First-principles data

compound	symmetry	system	functional	remark	result
monoclinic Sn$_2$ZrHf$_2$S$_{10}$	Cm, monoclinic	sheet, 2L	SevenNet-0+D3(BJ) (machine-learned potential)	-	cleaving energy 0.37 J/m²
CaLa4Te5	I4/mmm	-	PBEsol	-	bulk modulus K 57 GPa
LaRh2NiGa4	R-3m	neutral Ga vacancy (13-fold site), 32-atom cell	HSE06	-	density of states within about 0.4 eV of the Fermi energy 0.327 states/eV per atom
Y2Ir3Ga	P63/mmc	Si substituting for Ga, 1 in 6	PBEsol	-	substitutional energy -0.86 eV
tetragonal TaHf$_2$Si$_2$	P4/mbm, tetragonal	(100) surface, 16.9-Å-thick slab	PET-OMat-S (machine-learned potential)	-	surface formation energy 2.51 J/m²
HfSnGe2O8	Imm2	neutral Sn-on-Ge antisite (site 1 of 2), 36-atom cell	PBEsol	-	calculated largest energy gap near the Fermi level 1.745 eV; calculated HOMO-LUMO energy gap ΔE$_{HL}$ 1.745 eV
trigonal SnHfS$_2$Se$_2$	P3m1, trigonal	Ta-on-Sn substitution (next to 6 Se), sublattice concentration 1/8	rVV10	doubtful: the moment doesn't fit the electron count, so bands are partly filled on this k-mesh	net μ$_{spin}$ per cell 0.556 Bohr magnetons; largest local magnetic moment (spin contribution) 0.136 Bohr magnetons
Se2O	C2	-	rev-vdW-DF2	doubtful	a 6.512 angstrom; b 3.988 angstrom; average nearest-neighbor distance ⟨d$_{NN}$⟩ 1.918 angstrom; average distance between O and its 2 nearest neighbours 1.918 angstrom
CuGe2As3	Cm	Se substituting for As (next to 2 Cu and 2 Ge), 1 in 15	r2SCAN	-	a 6.888 angstrom; b 11.85 angstrom; unit cell dimension c 4.014 angstrom; avg. dopant–NN distance (4 neighbors) 2.448 angstrom; ΔV$_{atom}$/V$_{atom}$ 0.853 %
monoclinic Fe$_2$MgO$_4$	P2/m, monoclinic	Ti-on-Fe substitution, sublattice concentration 1/8	PBEsol	-	net μ$_{spin}$ per cell 4.024 Bohr magnetons; largest local magnetic moment (spin contribution) 3.390 Bohr magnetons
rhombohedral ZrHf$_2$Sc$_2$	R$\bar{3}$m, rhombohedral	(0001) surface, 13.0-Å-thick slab	optB88-vdW	-	calculated band gap E$_g$ 0.00 eV
monoclinic Cd$_2$Si$_2$As$_3$P	C2, monoclinic	-	r2SCAN	-	density ρ 4.796 g/cm^3; average nearest-neighbor distance ⟨d$_{NN}$⟩ 2.379 angstrom; a 12.24 angstrom; b 5.881 angstrom; unit cell dimension c 5.842 angstrom; lattice angle β of the conventional cell 117.9 deg
cubic Al$_2$IrV	Fm$\bar{3}$m, cubic	Pt-on-Ir substitution, sublattice concentration 1/8	PBEsol	-	substitutional energy -0.34 eV
Au2Sn	I4/mmm	(101) surface, 6.8 Å film	LDA	-	electron work function 4.60 eV
tetragonal Co$_3$Fe$_{13}$	P4/mmm, tetragonal	neutral Fe-site vacancy (site 1 of 4), supercell of 32 atoms, under iron-rich conditions	r2SCAN	-	energy of formation 2.17 eV
triclinic Cu$_8$BaP$_4$	P$\bar{1}$, triclinic	-	optPBE-vdW	-	density of states within about 0.4 eV of the Fermi energy 0.317 states/eV per atom
Sn4Ge11Si	P3m1	neutral Ge vacancy (site 1 of 11), 48-atom cell	BEEF-vdW	-	density of states within about 0.4 eV of the Fermi energy 0.177 states/eV per atom
tetragonal MoLaO$_4$	I4$_1$/amd, tetragonal	-	LDA	-	largest local magnetic moment (spin contribution) 0.621 Bohr magnetons
trigonal Al$_2$NbZr$_3$C$_2$	P3m1, trigonal	(11$\bar{2}$0) surface, 4.8-Å-thick slab	r2SCAN	-	electron work function 3.51 eV
tetragonal Nb$_2$Ti	I4/mmm, tetragonal	-	AM05	-	density of states within about 0.4 eV of the Fermi energy 1.593 states/eV per atom
orthorhombic AgMg$_2$F$_5$	Cmcm, orthorhombic	-	HSE06	-	volume per atom 12.7 Å^3/atom
ordered Ag2Mo0.5W0.5O4	F-43m, No. 216	-	PET-OMat-S (machine-learned potential)	-	highest phonon frequency at q = 0 for the cell used in the calculation 841.4 cm-1
tetragonal AgIrBa$_2$N	P4/mmm, tetragonal	B-on-N substitution, sublattice concentration 1/6	r2SCAN	-	substitutional energy 1.96 eV
tetragonal U$_2$N$_2$Te	I4/mmm, tetragonal	-	r2SCAN	-	net spin moment 0.80 μ_B/atom